Calculations on MgZnHgTe3 in Imm2, orthorhombic with PBEsol+D3 yield a CBM effective mass of 0.07 m₀.
Calculations on zinc-blende CuCl with PBE+U yield a CBM effective mass of 0.31 m₀. Experiment gives it an electron mass of 0.43 m_e.
With r2SCAN, we obtain for Na2PdC2 in P-3m1 (at 10 GPa) a CBM effective mass of 0.19 m₀.
With LDA, we obtain for PbLa2HfO6 in P21/c, monoclinic a CBM effective mass of 0.81 m₀.
Calculations on KO3Br in R3m with GLLB-SC yield a CBM effective mass of 0.92 m₀.
With PBEsol+U, we obtain for Zn4SSeTe2 in Amm2, orthorhombic a CBM effective mass of 0.13 m₀.
With PBE, we obtain for Sn2GeSi3N8 in Pm, monoclinic a CBM effective mass of 0.31 m₀.
With PBEsol, we obtain for ordered Sn0.5Si0.5O2 in C2221, orthorhombic a CBM effective mass of 0.57 m₀.